- O at an interstitial site in amorphous In-Ga-Zn oxide (In:Ga:Zn = 3:1:1 at. ratio), peroxide dumbbell when relaxed at charge 0, O–In 2.19/2.24 Å at one end, O–Zn 2.05 Å and O–In 2.21/2.22 Å at the other: DFT-r2SCAN (remark: a learned potential made the glass; not checked against measurements, and a related check on crystals missed; a single hole may be bound too weakly; one site in one model) effective correlation energy U -0.02 eV
- O vacancy near the SiO$_{2}$/GaN interface, polar faces of GaN, 2.5 Å into amorphous SiO$_{2}$ from interface 1 (Ga face, (0001), of GaN), site bonded to 2 Si: DFT-HSE06 (remark: one site in one model; a lower state of another sort isn't counted; the defect moves or rebonds away from this site; a charge may be bound only by the small cell; this method missed its lab check) effective U for charge state +1 -1.69 eV